DFT results

| formula | space group | functional | remark | result |
|---|---|---|---|---|
| PbMgLa2O5 | Immm | GGA-PBEsol | without LO-TO splitting | highest-frequency Γ mode without LO–TO splitting 736 cm-1 |
| Sn4CdS4Te | I4/m | HSE06 hybrid DFT | - | computed band gap 0.6 eV |
| C6H18Si2Te | C2/c | PBEsol+D3(BJ) | - | harmonic average of the effective mass of holes over crystal directions 3.275 m_e |
| Fe3Pt2Ni5 | P3m1 | EAM (force field) | - | frequency of the lowest Γ-point optical mode (negative values denote imaginary frequencies) 26.65 cm-1 |